orthorhombic La$_{4}$As$_{3}$Te in Pmmm by r2SCAN+rVV10 => absorption cross section per unit volume of a small sphere in water from 400 to 700 nm 9.7 μm²/μm³, absorption cross section per unit volume of a small sphere in water from 700 to 1350 nm 4.6 μm²/μm³
orthorhombic Ca$_{4}$CuAg$_{3}$ in Pmm2 by r2SCAN meta-GGA => absorption cross section per unit volume of a small sphere in water from 400 to 700 nm 41 μm²/μm³, absorption cross section per unit volume of a small sphere in water from 700 to 1350 nm 5.9 μm²/μm³
tetragonal LaY$_{2}$AlC in P4/mmm by r2SCAN meta-GGA => absorption cross section per unit volume of a small sphere in water from 400 to 700 nm 16 μm²/μm³, absorption cross section per unit volume of a small sphere in water from 700 to 1350 nm 4.6 μm²/μm³
monoclinic Sc$_{4}$AsPS$_{2}$ in P2/m by r2SCAN meta-GGA => absorption cross section per unit volume of a small sphere in water from 400 to 700 nm 13 μm²/μm³, absorption cross section per unit volume of a small sphere in water from 700 to 1350 nm 20 μm²/μm³
rhombohedral CaLa$_{2}$Pd$_{9}$ in R-3m by r2SCAN meta-GGA => absorption cross section per unit volume of a small sphere in water from 400 to 700 nm 16 μm²/μm³, absorption cross section per unit volume of a small sphere in water from 700 to 1350 nm 4.6 μm²/μm³
Bi2Nb3S6 in P63/mcm by r2SCAN meta-GGA => absorption cross section per unit volume of a small sphere in water from 400 to 700 nm 10 μm²/μm³, absorption cross section per unit volume of a small sphere in water from 700 to 1350 nm 3.8 μm²/μm³
rhombohedral CaSc$_{2}$Pd$_{4}$Ga in R-3m by r2SCAN meta-GGA => absorption cross section per unit volume of a small sphere in water from 400 to 700 nm 25 μm²/μm³, absorption cross section per unit volume of a small sphere in water from 700 to 1350 nm 7.5 μm²/μm³
monoclinic Ca$_{2}$PdGa$_{2}$ in C2/m by r2SCAN meta-GGA => absorption cross section per unit volume of a small sphere in water from 400 to 700 nm 28 μm²/μm³, absorption cross section per unit volume of a small sphere in water from 700 to 1350 nm 5.8 μm²/μm³
rhombohedral Nb$_{2}$Rh$_{3}$In$_{2}$ in R-3m by r2SCAN meta-GGA => absorption cross section per unit volume of a small sphere in water from 400 to 700 nm 8.9 μm²/μm³, absorption cross section per unit volume of a small sphere in water from 700 to 1350 nm 4.4 μm²/μm³
cubic Mg$_{17}$In$_{12}$ in I-43m by r2SCAN meta-GGA => absorption cross section per unit volume of a small sphere in water from 400 to 700 nm 5.4 μm²/μm³, absorption cross section per unit volume of a small sphere in water from 700 to 1350 nm 1.7 μm²/μm³
monoclinic Ca$_{3}$Mg$_{2}$Ag$_{4}$ in C2/m by r2SCAN meta-GGA => absorption cross section per unit volume of a small sphere in water from 400 to 700 nm 36 μm²/μm³, absorption cross section per unit volume of a small sphere in water from 700 to 1350 nm 3.7 μm²/μm³
monoclinic Ba$_{3}$Pd$_{2}$Sn$_{4}$ in C2/m by r2SCAN meta-GGA => absorption cross section per unit volume of a small sphere in water from 400 to 700 nm 20 μm²/μm³, absorption cross section per unit volume of a small sphere in water from 700 to 1350 nm 7.1 μm²/μm³
monoclinic Mg$_{6}$AuZn$_{5}$ in P2/m by r2SCAN meta-GGA => absorption cross section per unit volume of a small sphere in water from 400 to 700 nm 8.9 μm²/μm³, absorption cross section per unit volume of a small sphere in water from 700 to 1350 nm 1.1 μm²/μm³
orthorhombic La$_{2}$Rh$_{2}$Al in Immm by r2SCAN meta-GGA => absorption cross section per unit volume of a small sphere in water from 400 to 700 nm 14 μm²/μm³, absorption cross section per unit volume of a small sphere in water from 700 to 1350 nm 5.9 μm²/μm³
tetragonal CuSc$_{5}$Se$_{4}$ in I4/m by r2SCAN meta-GGA => absorption cross section per unit volume of a small sphere in water from 400 to 700 nm 25 μm²/μm³, absorption cross section per unit volume of a small sphere in water from 700 to 1350 nm 9.1 μm²/μm³
tetragonal Cu$_{3}$MnS$_{4}$ in I-42m by r2SCAN meta-GGA => absorption cross section per unit volume of a small sphere in water from 400 to 700 nm 14 μm²/μm³, absorption cross section per unit volume of a small sphere in water from 700 to 1350 nm 30 μm²/μm³
tetragonal ZrPd$_{6}$Sb in P4/mmm by r2SCAN meta-GGA => absorption cross section per unit volume of a small sphere in water from 400 to 700 nm 11 μm²/μm³, absorption cross section per unit volume of a small sphere in water from 700 to 1350 nm 3.7 μm²/μm³
U2Co21B6 in Fm-3m by r2SCAN meta-GGA => absorption cross section per unit volume of a small sphere in water from 400 to 700 nm 12 μm²/μm³, absorption cross section per unit volume of a small sphere in water from 700 to 1350 nm 3.7 μm²/μm³
orthorhombic Zr$_{3}$AuAl$_{3}$ in Cmcm by r2SCAN meta-GGA => absorption cross section per unit volume of a small sphere in water from 400 to 700 nm 18 μm²/μm³, absorption cross section per unit volume of a small sphere in water from 700 to 1350 nm 6.2 μm²/μm³
monoclinic La$_{3}$Ir$_{2}$Ga$_{4}$ in C2/m by r2SCAN meta-GGA => absorption cross section per unit volume of a small sphere in water from 400 to 700 nm 18 μm²/μm³, absorption cross section per unit volume of a small sphere in water from 700 to 1350 nm 5.1 μm²/μm³
tetragonal Nb$_{2}$Ga in I4/mcm by r2SCAN meta-GGA => absorption cross section per unit volume of a small sphere in water from 400 to 700 nm 13 μm²/μm³, absorption cross section per unit volume of a small sphere in water from 700 to 1350 nm 4.0 μm²/μm³
rhombohedral Ta$_{2}$GaC in R-3m by r2SCAN meta-GGA => absorption cross section per unit volume of a small sphere in water from 400 to 700 nm 14 μm²/μm³, absorption cross section per unit volume of a small sphere in water from 700 to 1350 nm 6.6 μm²/μm³
monoclinic Mg$_{2}$Ag$_{8}$Ga in C2/m by r2SCAN meta-GGA => absorption cross section per unit volume of a small sphere in water from 400 to 700 nm 20 μm²/μm³, absorption cross section per unit volume of a small sphere in water from 700 to 1350 nm 1.5 μm²/μm³
hexagonal Sc$_{2}$HfZn$_{6}$ in P6/mmm by r2SCAN meta-GGA => absorption cross section per unit volume of a small sphere in water from 400 to 700 nm 22 μm²/μm³, absorption cross section per unit volume of a small sphere in water from 700 to 1350 nm 6.2 μm²/μm³
LaPtCuIn2 in P4/nmm by r2SCAN meta-GGA => absorption cross section per unit volume of a small sphere in water from 400 to 700 nm 25 μm²/μm³, absorption cross section per unit volume of a small sphere in water from 700 to 1350 nm 5.9 μm²/μm³
tetragonal Sr$_{2}$Ir$_{3}$ZnSn$_{4}$ in P-4m2 by r2SCAN meta-GGA => absorption cross section per unit volume of a small sphere in water from 400 to 700 nm 27 μm²/μm³, absorption cross section per unit volume of a small sphere in water from 700 to 1350 nm 6.0 μm²/μm³
tetragonal Rh$_{3}$ZnAl$_{2}$ in P4/mmm by r2SCAN meta-GGA => absorption cross section per unit volume of a small sphere in water from 400 to 700 nm 17 μm²/μm³, absorption cross section per unit volume of a small sphere in water from 700 to 1350 nm 7.1 μm²/μm³
tetragonal Pd$_{5}$AuGe in P4/mmm by r2SCAN meta-GGA => absorption cross section per unit volume of a small sphere in water from 400 to 700 nm 19 μm²/μm³, absorption cross section per unit volume of a small sphere in water from 700 to 1350 nm 5.1 μm²/μm³
tetragonal Ca$_{2}$Mn$_{2}$Si$_{2}$C in I4/mmm by r2SCAN+rVV10 => absorption cross section per unit volume of a small sphere in water from 400 to 700 nm 17 μm²/μm³, absorption cross section per unit volume of a small sphere in water from 700 to 1350 nm 6.7 μm²/μm³
orthorhombic Sc$_{4}$IrGa$_{3}$ in Pmm2 by r2SCAN meta-GGA => absorption cross section per unit volume of a small sphere in water from 400 to 700 nm 18 μm²/μm³, absorption cross section per unit volume of a small sphere in water from 700 to 1350 nm 5.4 μm²/μm³
tetragonal Pt$_{5}$AlSi in P4/mmm by r2SCAN meta-GGA => absorption cross section per unit volume of a small sphere in water from 400 to 700 nm 11 μm²/μm³, absorption cross section per unit volume of a small sphere in water from 700 to 1350 nm 3.4 μm²/μm³
tetragonal Mg$_{4}$NiBi$_{2}$ in I4/mcm by r2SCAN meta-GGA => absorption cross section per unit volume of a small sphere in water from 400 to 700 nm 16 μm²/μm³, absorption cross section per unit volume of a small sphere in water from 700 to 1350 nm 4.1 μm²/μm³